Task: estimate the PBEsol result for ScPb2NbO6 (Amm2) (-0.5% biaxial strain in the (001) plane).
Answer: orientationally averaged effective hole mass (harmonic average) 0.564 m_0, E(ε) − E(0) 0.598 meV per atom and average in-plane stress (tensile positive) -1.291 GPa

Task: estimate the PBEsol result for the scandium indium nitride Sc2InN3 (P-3m1) (under 1.5 GPa pressure).
Answer: orientationally averaged effective hole mass (harmonic average) 0.406 m_0

Q: What does LDA give for Zn4Se3Te (Cm)?
A: The orientationally averaged effective hole mass (harmonic average) is 0.199 m_0, the Hill shear modulus is 29.76 GPa and the polycrystalline Young's modulus (Hill) is 77.69 GPa.

Task: estimate the PBEsol result for ScTaO4 (Cmmm).
Answer: orientationally averaged effective hole mass (harmonic average) 2.114 m_0, Hill shear modulus 95.22 GPa, polycrystalline Young's modulus (Hill) 247.1 GPa, Hill-averaged Poisson ratio 0.297 and longitudinal sound velocity vl (polycrystalline) 6.977 km/s

Q: What does LDA give for Mo2SeTe3 (P3m1) (under biaxial strain of +2.4% in the (0001) plane) (remark: doubtful: the gap is so narrow that the bands may be inverted)?
A: The orientationally averaged effective hole mass (harmonic average) is 1.050 m_0.

Q: What does WC give for Cu3TeS3Cl (R3m) ((0001) biaxial strain, ε∥ = +3%, ε⊥ = 0) (remark: doubtful)?
A: The orientationally averaged effective hole mass (harmonic average) is 0.630 m_0.

Q: What does RPBE give for CuGaSSe (Cc) (under biaxial strain of -1.2% in the (100) plane)?
A: The orientationally averaged effective hole mass (harmonic average) is 0.252 m_0, the E(ε) − E(0) is 2.328 meV per atom and the average in-plane stress (tensile positive) is -1.410 GPa.

Q: What does PBE give for YInGa4N6 (Cm) (remark: doubtful)?
A: The orientationally averaged effective hole mass (harmonic average) is 1.276 m_0.